First-principles data

zinc-blende ZnTe by SCAN -> calculated E_gap 1.65 eV [expt.: band gap 2.26 eV (bulk)]
W3MoS2Se6 (P3m1) by LAK -> calculated E_gap 0.81 eV